Computed values

1. fragmentation of an isolated RuF3(NH2) molecule into RuF3⁻ and NH2 upon electron attachment: B2GP-PLYP-D3(BJ)//ωB97X-D3(BJ) (remark: not checked against measurements; a ground state's spin is unsure) thermochemical threshold energy at 0 K -0.62 eV
2. Ru(CH3CH) on Ru(0001): rev-vdW-DF2 net Bader charge on the adsorbate -0.14 e, work function change on adsorption (one adsorbate per 1.02 nm²) -0.69 eV, highest harmonic wavenumber of the adsorbate 2931 cm-1
3. zero-bias MIM junction of FE Hf0.5Zr0.5O2(001) (Pca2_1) with Ir(111) on both sides, 8 cation planes thick, ordered alloy, fcc Ir strained to fit the film, abrupt single-domain model, polarization counted from cubic fluorite, at the interface that the polarization points away from: r2SCAN+rVV10 (remark: not checked against measurements; the electrode is strained by up to 6.7%) distance from the film's outermost cations to the electrode's first plane 3.04 Å, buckling of the electrode's first plane 0.99 Å, Bader charge of the nearer half of the electrode 1.05 e/nm², mean Bader charge of the film's outermost O -1.12 e, greatest height of the film's O beyond its outermost cations 1.26 Å
4. carborundum (P63mc), (0001) 1SSF(4,2), 6H polytype, Zhdanov stacking sequence running towards the silicon face, 3% compression perpendicular to the plane, constant-stress conditions with the mechanical work included: HSE06 on r2SCAN geometries step in an electron's potential energy across the fault (going towards the cation face) 0.000 eV